First-principles data

| formula | symmetry | case | theory | IP [eV] |
|---|---|---|---|---|
| InAlSe2 | P-1 | (010) surface, 20.2 Å film | r²SCAN | 5.23 |